Relaxed structures from a DFT study of the reaction N-H* + InEt3 → N-InEt2* + C2H6 (first ligand exchange) on β-Si3N4(0001) with 6.0 NH2 and 6.0 NH per nm²

They can include metastable forms, forms that only their symmetry keeps from distorting, and reference structures, such as a clean host or a free molecule. Many lattices were held, and may come from another functional. Learned potentials proposed many of the starting structures, and made any amorphous part.

A slab (4 C, 54 H, 1 In, 69 N and 45 Si atoms), relaxed in r2SCAN+rVV10 with the first 60 atoms held:
173
Lattice="13.1581 0 0 -6.5791 11.3953 0 0 0 25" pbc="T T F"
H 10.907 0.976 6
H 6.859 1.361 6
H 1.971 1.461 6
H 4.328 4.775 6
H 0.28 5.159 6
H 8.55 5.26 6
H -2.251 8.573 6
H 6.859 8.958 6
H 1.971 9.058 6
H 4.546 1.866 6.36
H -0.657 2.727 6.36
H 9.268 3.005 6.359
H -2.033 5.664 6.36
H 5.922 6.525 6.36
H 2.69 6.803 6.359
H 4.546 9.463 6.36
H -0.657 10.323 6.36
H -3.89 10.602 6.359
N 8.772 0 7.197
Si 10.487 0.212 7.197
Si 7.731 1.378 7.197
Si 1.52 2.207 7.197
N -0.203 2.392 7.197
N 4.609 2.426 7.197
N 8.752 2.779 7.197
N 2.193 3.798 7.197
Si 3.908 4.011 7.197
Si 1.152 5.177 7.197
Si 8.099 6.006 7.197
N -1.97 6.225 7.197
N 6.376 6.19 7.197
N 2.173 6.577 7.197
N -4.386 7.597 7.197
Si -2.672 7.809 7.197
Si 7.731 8.975 7.197
Si 1.52 9.804 7.197
N -0.203 9.989 7.197
N 4.609 10.023 7.197
N -4.406 10.375 7.197
N 4.386 0 8.649
N 10.985 1.02 8.649
N 1.97 1.372 8.649
N 6.782 1.406 8.649
Si 5.059 1.591 8.649
Si -1.152 2.42 8.649
Si 9.251 3.586 8.649
N -2.193 3.798 8.649
N 4.406 4.818 8.649
N 0.203 5.205 8.649
N 8.549 5.171 8.649
Si -1.52 5.39 8.649
Si 5.427 6.218 8.649
Si 2.672 7.384 8.649
N 4.386 7.597 8.649
N -2.173 8.617 8.649
N 1.97 8.969 8.649
N 6.782 9.003 8.649
Si 5.059 9.188 8.649
Si -1.152 10.017 8.649
Si -3.908 11.183 8.649
N 8.772 0 10.134
Si 10.495 0.201 10.106
Si 7.738 1.39 10.102
Si 1.505 2.208 10.101
N -0.219 2.391 10.094
N 4.617 2.413 10.094
N 8.76 2.792 10.094
N 2.192 3.798 10.134
Si 3.914 3.998 10.102
Si 1.159 5.19 10.102
Si 8.086 6.006 10.102
N -1.962 6.212 10.094
N 6.361 6.189 10.094
N 2.181 6.59 10.094
N -4.386 7.597 10.134
Si -2.665 7.798 10.102
Si 7.737 8.988 10.102
Si 1.506 9.805 10.102
N -0.219 9.989 10.095
N 4.617 10.01 10.092
N -4.399 10.389 10.094
N 4.387 0.001 11.646
N 10.993 0.998 11.561
N 1.95 1.375 11.556
N 6.796 1.425 11.557
Si 5.075 1.588 11.555
Si -1.165 2.405 11.554
Si 9.249 3.601 11.554
N -2.191 3.799 11.645
N 4.414 4.801 11.555
N 0.216 5.224 11.556
N 8.531 5.173 11.557
Si -1.504 5.386 11.555
Si 5.417 6.207 11.554
Si 2.668 7.401 11.554
N 4.386 7.595 11.641
N -2.167 8.599 11.558
N 1.949 8.972 11.556
N 6.793 9.019 11.556
Si 5.072 9.184 11.553
Si -1.162 10.006 11.557
Si -3.911 11.199 11.555
N -0.15 2.447 12.931
N 4.552 2.45 12.934
N 8.767 2.719 12.937
N -2.02 6.249 12.938
N 6.422 6.223 12.936
N 2.181 6.523 12.937
N -0.158 10.021 12.94
N 4.546 10.039 12.93
N -4.399 10.319 12.937
Si 10.478 0.225 13.04
Si 7.726 1.363 13.02
Si 1.542 2.216 13.015
Si 3.899 4.027 13.017
Si 1.148 5.166 13.017
Si 8.115 6.008 13.017
Si -2.682 7.823 13.02
Si 7.723 8.961 13.017
Si 1.537 9.807 13.019
N 8.768 0 13.19
N 2.196 3.804 13.184
N -4.387 7.597 13.186
H 4.122 1.818 13.611
H 9.531 2.669 13.612
H -0.472 3.155 13.593
H -2.441 5.615 13.619
H 2.945 6.469 13.613
H 6.084 6.907 13.615
H 4.129 9.402 13.611
H -3.634 10.262 13.612
H -0.494 10.707 13.617
H 11.95 1.392 14.326
N 10.99 1.067 14.438
N 6.709 1.324 14.415
N 2.102 1.375 14.416
N 4.345 4.929 14.423
N 0.142 5.096 14.423
N 8.671 5.168 14.425
N -2.241 8.728 14.425
N 6.714 8.902 14.421
N 2.095 8.96 14.421
H 1.812 0.411 14.517
H 6.02 2.061 14.495
H 8.349 4.215 14.538
H 5.326 5.141 14.545
H -0.528 5.843 14.549
H 1.793 7.999 14.523
H 6.038 9.65 14.518
H -1.262 8.944 14.553
H 7.189 1.165 15.291
H 2 1.884 15.285
H 3.927 4.594 15.282
H 0.639 4.893 15.281
H 8.57 5.696 15.283
H -2.672 8.414 15.285
H 7.213 8.739 15.286
H 1.991 9.474 15.286
H 1.469 11.106 16.333
In 10.577 0.765 16.423
H -6.125 11.25 16.381
H -0.371 2.184 17.016
C 2.11 11.382 17.175
C 0.264 0.147 17.419
C 12.4 1.284 17.507
H 2.8 9.351 17.611
H 8.182 0.805 17.699
H 1.232 0.424 17.855
H 6.5 10.646 17.948
C 2.314 10.193 18.116
H 12.194 1.546 18.548
H 1.362 9.823 18.514
H 2.942 10.457 18.972
